a mean-field microkinetic model on optB88-vdW//rev-vdW-DF2 (worse than guessing on published processes) predicts that thermal ALD of CoSi on Co/Si-terminated CoSi(100) from Co(tmeda)Cl2, then SiHCl3, then H2 (doses: 10 Pa for 2 s then 100 Pa for 10 s then 100 Pa for 10 s, with 5 s purges, tmeda: tetramethylethylenediamine) (remark: this model missed its lab check; growth from the precursor alone may be false; the precursor already loosens a ligand as it lands; the model has no sink for the precursor's carbon, so any that stays limits growth; some by-products' volatility is assumed; self-limited growth, off the film's composition) has a net areal density of Co atoms added per cycle at 200 °C of 3.7 atoms/nm², a net areal density of Si atoms added per cycle at 200 °C of 2.4 atoms/nm², a net areal density of Co atoms added per cycle at 300 °C of 9.8 atoms/nm² and a net areal density of Si atoms added per cycle at 300 °C of 5.4 atoms/nm².